First-principles data

Task: estimate the HSE06+BSE result for actinium oxide (Ac2O3) (No. 164) (biaxially strained by -3% in the (0001) plane, cell otherwise fixed).
Answer: n(589 nm) with excitonic effects 2.196

Q: What does MACE-MPA-0 (machine-learned potential) give for Rb2SSb2Se3 (No. 1)?
A: The lowest optical-branch frequency at the BZ center (negative for an imaginary mode) is 26.00 cm-1.

Task: estimate the GGA-PBEsol result for rubidium cobalt gallium fluoride (RbCoGaF6) (No. 163).
Answer: ΔHf -2.38 eV atom⁻¹

Task: estimate the PBEsol+DMFT result for CoAgCu3 (R3m) (-1% biaxial strain in the (0001) plane).
Answer: computed bandgap 0.00 eV

Task: estimate the LDA result for NiSnBiSb (Pm) (remark: doubtful: it includes the strain energy of another functional's geometry).
Answer: ΔHf 0.35 eV atom⁻¹

Task: estimate the r2SCAN+D3(BJ) result for Nb2MoWSe8 (Pm) (+2% biaxial strain in the (001) plane, other dimensions held) (remark: doubtful: the cells may differ in a second way, such as a distortion that only some of them made, so their differences needn't come from the stated change).
Answer: reflectivity at 589 nm 35.47 %, optical constant n at 589 nm 3.818, absorption index k at 589 nm 0.674, optical constant n at 193 nm 1.732 and absorption index k at 193 nm 2.268

Q: What does HSE give for magnesium copper scandium sulfide (Mg2CuScS4) (No. 38)?
A: The crystallographic density Dx is 2.676 g/cc and the average nearest-neighbor distance is 2.385 Å.

Task: estimate the PET-OMAD-S (machine-learned potential) result for Li4Ag3 intermetallic (No. 139).
Answer: ΔHf -0.17 eV atom⁻¹